Computed values

Compound, Symmetry, System, Functional, Remark, Result
pyrite-type CoTe2, -, "(110)-oriented surface, 4.4 Å thick layer", r²SCAN, doubtful, vacuum work function 4.84 eV
C1 N1 Nb1 V1, P3m1, -1.5% biaxial strain in the (0001) plane, rVV10, -, DOS near EF (about ±0.4 eV) 0.471 states/eV per atom
Cd1 Mg1 S4 Zn2, P3m1, "(11-20)-oriented surface, 9.8 Å thick layer", GGA-PBEsol, -, ionization potential (IP) 6.17 eV
Al4 P2 S3, -, "thin film exposing the (11-20) face, slab thickness of about 8 Å, indexed in the ordered cell, S atoms nearest the surface replaced with O", GGA-PBE, -, mean nearest-neighbour (NN) spacing 2.193 angstrom; distance between the outermost atomic planes 7.560 angstrom; distance from a substituted site to the nearest host atom in the film 1.873 angstrom
BaNiS2, P4/nmm, "(100) surface, 8.7 Å film", GGA-PBEsol, -, mean nearest-neighbour (NN) spacing 2.427 angstrom; slab thickness between the outermost nuclei 6.668 angstrom; shortest interatomic distance d_min 2.183 angstrom
Na1 S2, I-42d, "(110)-oriented surface, 10.3 Å thick layer", optB88-vdW, -, calculated Eg^dir 1.763 eV
ordered W0.25Mo0.75S2, Pmm2, "V_S⁰ (site 4 of 4), supercell of 24 atoms", PBE+D3(BJ), -, mean outward relaxation of the nearest neighbours around the defect -0.031 angstrom; maximum host-atom displacement 0.041 angstrom
As2 Au2 P1, C2/m, -, DFT-LDA, doubtful: it includes the strain energy of another functional's geometry, ΔE_mix vs. C2/m Au2P3 and C2/m Au2As3 65.27 meV atom⁻¹